First-principles data

Compound, Space group, Case, Functional, Remark, Result
"fluorinated bixbyite In2O3(111), with 3.4 bridging F per nm²", -, -, HSE06//r2SCAN+rVV10, "a thin slab's edges, which may be those of its other face", E_VBM − E_vac -7.94 eV; absolute CBM position (vacuum level at 0) -5.20 eV
clean (0001) facet of Co, -, "reaction [C4H9S]* + HfCl4 → Cl* + [C4H9S]HfCl3 at a full inhibitor layer of butanethiol (bound by BuSH → C4H9S* + ½ H2; 6.1 per nm²), 1.47 nm² surface unit cell, gas-phase pressure of 10 Pa", transition-state theory on rev-vdW-DF2//r2SCAN+rVV10, "not checked against measurements; a higher saddle may lie on the way; an inhibitor lifts off the surface, over an unknown barrier; an unconfirmed saddle; the separated products may be too high; with estimated vibrations", "common logarithm of the net per-site reaction rate in s⁻¹ at 150 °C, competition from other reactions ignored -22.7; common logarithm of the net per-site reaction rate in s⁻¹ at 250 °C, competition from other reactions ignored -18.4; common logarithm of the net per-site reaction rate in s⁻¹ at 350 °C, competition from other reactions ignored -15.6"
Ta, P42/mnm, Cu migration by the interstitial mechanism, RPBE on r2SCAN geometries, not checked against measurements; activation energies built on it missed their lab check, diffusion barrier along [001] 0.83 eV; migration energy for three-dimensional diffusion 0.98 eV
gaseous WCp(NO)⁺, -, "doublet, cation of: (cyclopentadienyl)(nitrosyl)tungsten", ωB97M-V//ωB97X-D3(BJ), spin-contaminated, electronic energy of the sextet relative to the doublet 0.33 eV; quartet–doublet electronic energy gap (EQ − ED) 0.48 eV
the aqueous equilibrium [VO(O2)2(H2O)]⁻ + H2O2 ⇌ [VO(H2O2)(O2)2]⁻ + H2O, -, "ligand, in any protonation state: peroxide", r2SCAN-D4/SMD//B3LYP-D4 with no outer waters, "not checked against measurements, and ωB97M-V/SMD's mean absolute error on binding constants is 8.1 log units", logarithmic equilibrium constant log K at 25 °C -3.4
Rh (metallic rhodium), "Fm-3m, No. 225", "O interstitial at the 60° 1/2⟨110⟩ dislocation, b = 1/2⟨110⟩, line direction ⟨110⟩, slip plane (111), defect spacing of 8.0 Å along the line", RPBE on PBEsol geometries, the same calculation in r2SCAN missed its lab check in other metals, "defect–dislocation interaction energy, with attraction counted as positive 1.23 eV"
gas-phase reaction SiCl(CH3)3 + Si(NH2)(OSiH3)3 → Si(CH3)3(NHSi(OSiH3)3) + HCl, -, second reactant: a molecular model of an amino group on oxide; surface modeled: silicon oxynitride, r2SCAN-D4//ωB97X-D3(BJ), not checked against measurements, 298 K enthalpy of the transition structure for elementary step 1 of 2 on the singlet PES relative to infinitely separated reactants 78.4 kJ/mol
otherwise hydrogen-covered silicon (110) surface, -, "reaction Ge2H6(g) → GeH3* + GeH3* (dissociative adsorption) at two bonded surface atoms (bare Si and bare Si), in-plane supercell area 1.25 nm²", transition-state theory on rev-vdW-DF2//r2SCAN+rVV10, r2SCAN+rVV10 missed its lab check on barriers, log10 of the gas-surface reaction rate in s⁻¹ per free site at a reactant gas pressure of 1 Torr and 400 °C 2.3; log10 of the gas-surface reaction rate in s⁻¹ per free site at a reactant gas pressure of 1 Torr and 600 °C 2.2; log10 of the gas-surface reaction rate in s⁻¹ per free site at a reactant gas pressure of 1 Torr and 800 °C 2.2; log10 of the gas-surface reaction rate in s⁻¹ per free site at a reactant gas pressure of 1 Torr and 1000 °C 2.2; log10(k/s⁻¹) from the adsorbed state at 400 °C 10.2; log10(k/s⁻¹) from the adsorbed state at 600 °C 10.8
hydrogenated amorphous silicon nitride (SiN:H) with 20% H (modelled as Si44N62H26), -, "reaction Si-N + H2O → Si-OH + H-N of one molecule with one Si-N bond, at one 1.79 Å bond picked for a low transition state and for a low product, with the attacked Si bonded to 1 H and 3 N, and the leaving N to 1 H and 2 Si at angles of 109° and 136° to the bond", transition-state theory on r2SCAN+rVV10, not checked against measurements; the glass is a bond-switching model; may be several orders of magnitude too high; includes a lasting rearrangement of the glass; no tunnelling or back reaction, common logarithm of the rate per bond in s⁻¹ at sorption equilibrium with 1 bar of gas at 25 °C 2.5
pristine bixbyite Sc2O3(111) surface, -, "reaction Sc(acac)2* + Hacac(g) → Sc(acac)3* + H* (on O) at a top Sc atom (originally bonded to 5 O), 1.67 nm² slab cell", r2SCAN+rVV10, not checked against measurements; a state may be metastable; the last uptake includes an O atom's return to its site, energy change on ligand uptake -0.86 eV
reaction Al(N(CH3)2)I* → Al(N(CH3)2)* + I* on Al-terminated θ-CuAl2(001), -, -, optB88-vdW//rev-vdW-DF2, the same calculation in rev-vdW-DF2 missed its lab check; the surface itself rearranges, forward activation barrier from the adsorbed reactant 0.60 eV
hydroxyl-covered monoclinic ZrO2(-111) with a bridging OH density of 4.5 × 10¹⁴ cm⁻², -, "C atom (bonded to 3 H and Si; one of 2 alike) of intact adsorbed SiMe2(NMe2)2, 0.75 nm⁻² coverage", r2SCAN on r2SCAN+rVV10 geometries, a bond of the surface opens, "Bader effective charge of carbon in the ground state -0.69 e; net Bader charge of the core-ionized carbon atom, core-hole charge included -1.39 e; extra electrons in the adsorbate's Bader volumes with the core hole relative to the ground state (overestimate of charge transfer) 0.12; difference between the highest and lowest initial-state C 1s shifts of like atoms 0.09 eV"
the gas-phase ion-pair formation e⁻ + GeF4(PMe3) → GeF4⁻ + PMe3⁺ + e⁻, -, -, r2SCAN-D4//ωB97X-D3(BJ), not checked against measurements, thermodynamic threshold energy at 0 K 6.94 eV
clean Si0.25Ge0.75(001)-2×1, -, "band of the Ge-H stretch of GeH3 bonded to Si (one mode per cell) at the reacting site after the step GeH4(g) → GeH3* + H* (at the two atoms of one dimer (bare Si and bare Si)), 2.5 nm² per periodic cell", rev-vdW-DF2, the product may have lower forms, ⟨d⟩ of the stretching bonds 1.543 Å
elementary step OSiO* + * → SiO* + O* on Mo3Si(110) with Si termination, -, -, harmonic transition-state theory on rev-vdW-DF2, this method missed its lab check on barriers, "log10 of the forward rate constant in s⁻¹ at 200 °C 3.0; log10 of the forward rate constant in s⁻¹ at 300 °C 4.7; log10 of the forward rate constant in s⁻¹ at 400 °C 5.9; 300 °C reverse rate constant per site at unit coverages, log10(k/s⁻¹) 8.5"
gaseous Si(NC4H8)⁺, -, "singlet, cation of: (pyrrolidino)silicon", ωB97X-D3(BJ), -, internuclear separation R(Si–N) 1.634 Å